At the r²SCAN level, Ba$_3$CdN$_2$O (#123) shows a wavenumber of the lowest-lying optical phonon at the Brillouin zone centre (negative if imaginary) of 51.45 cm-1.
According to PET-MAD-S 1.6 (machine-learned potential), Ti$_2$Au$_2$CuZnAl$_2$ (#115) has a wavenumber of the lowest-lying optical phonon at the Brillouin zone centre (negative if imaginary) of -33.62 cm-1.
According to GGA-PBEsol, In$_2$ZnGeN$_4$ (#6) has a wavenumber of the lowest-lying optical phonon at the Brillouin zone centre (negative if imaginary) of 83.24 cm-1.
According to r²SCAN, LuB6 (Pm-3m) has a wavenumber of the lowest-lying optical phonon at the Brillouin zone centre (negative if imaginary) of 71.94 cm-1.